{"compound": "C15 CaIr2", "space_group": "Fd-3m", "system": "Ir 4f XPS peak, reference: iridium, in space group 225", "method": "DFT (r2SCAN)", "core-electron binding energy (CEBE) measured from the Fermi level [eV]": 59.65, "ΔBE [eV]": -1.15, "initial-state shift [eV]": -1.14, "final-state contribution to the CLS [eV]": -0.01}
{"compound": "CoGaGe", "space_group": "P4/nmm", "system": "Co 2p XPS peak, reference: CoTe2, in space group 164", "method": "DFT (r2SCAN)", "core-electron binding energy (CEBE) measured from the Fermi level [eV]": 778.15, "ΔBE [eV]": 0.09, "initial-state shift [eV]": 0.19, "final-state contribution to the CLS [eV]": -0.10}
{"compound": "ordered TiGe0.75Si0.25", "space_group": "P21/m", "system": "Ge 3d XPS peak, reference: germanium, in space group 227", "method": "DFT (r2SCAN)", "core-electron binding energy (CEBE) measured from the Fermi level [eV]": 28.77, "ΔBE [eV]": -0.59, "initial-state shift [eV]": -0.34, "final-state contribution to the CLS [eV]": -0.25}
{"compound": "beta-MoB2", "space_group": "R-3m", "system": "Mo 3d core level, reference: molybdenum, in space group 229", "method": "DFT (r2SCAN)", "core-electron binding energy (CEBE) measured from the Fermi level [eV]": 228.03, "ΔBE [eV]": 0.13, "initial-state shift [eV]": 0.19, "final-state contribution to the CLS [eV]": -0.06}
{"compound": "fcc Fe", "system": "Fe 2p XPS peak, reference: LaFePO, in space group 129", "method": "DFT (r2SCAN)", "core-electron binding energy (CEBE) measured from the Fermi level [eV]": 707.26, "ΔBE [eV]": 0.46, "initial-state shift [eV]": 0.37, "final-state contribution to the CLS [eV]": 0.09}
{"compound": "tetragonal YC2", "space_group": "I4/mmm", "system": "Y 3d XPS peak, reference: yttrium, in space group 194", "method": "DFT (r2SCAN)", "core-electron binding energy (CEBE) measured from the Fermi level [eV]": 156.43, "ΔBE [eV]": 0.63, "initial-state shift [eV]": 0.12, "final-state contribution to the CLS [eV]": 0.51}
{"compound": "W2C", "space_group": "Pbcn", "system": "W 4f7/2 XPS peak", "method": "hybrid DFT (HSE06)", "core-electron binding energy (CEBE) measured from the Fermi level [eV]": 31.72}
{"compound": "Sc6Pd5Al", "space_group": "Cmmm", "system": "Sc 2p XPS peak, reference: scandium, in space group 194", "method": "DFT (r2SCAN)", "core-electron binding energy (CEBE) measured from the Fermi level [eV]": 398.94, "ΔBE [eV]": 0.64, "initial-state shift [eV]": 0.46, "final-state contribution to the CLS [eV]": 0.18}
{"compound": "WMo", "space_group": "Fd-3m", "system": "Mo 3d core level, reference: molybdenum, in space group 229", "method": "DFT (r2SCAN)", "core-electron binding energy (CEBE) measured from the Fermi level [eV]": 227.90, "ΔBE [eV]": 0.00, "initial-state shift [eV]": 0.04, "final-state contribution to the CLS [eV]": -0.03}
{"compound": "SrCa2Sn9", "space_group": "P4/mmm", "system": "Sn 3d XPS peak, reference: white tin, in space group 141", "method": "DFT (r2SCAN)", "core-electron binding energy (CEBE) measured from the Fermi level [eV]": 484.88, "ΔBE [eV]": -0.02, "initial-state shift [eV]": -0.05, "final-state contribution to the CLS [eV]": 0.03}
{"compound": "Fe5Si2B", "space_group": "I4/mcm", "system": "Fe 2p XPS peak, reference: LaFePO, in space group 129", "method": "DFT (r2SCAN)", "core-electron binding energy (CEBE) measured from the Fermi level [eV]": 707.22, "ΔBE [eV]": 0.42, "initial-state shift [eV]": 0.40, "final-state contribution to the CLS [eV]": 0.02}
{"compound": "A15 Nb3Te", "system": "Nb 3d XPS peak, reference: niobium, in space group 229", "method": "DFT (r2SCAN)", "core-electron binding energy (CEBE) measured from the Fermi level [eV]": 202.97, "ΔBE [eV]": 0.67, "initial-state shift [eV]": 0.71, "final-state contribution to the CLS [eV]": -0.04}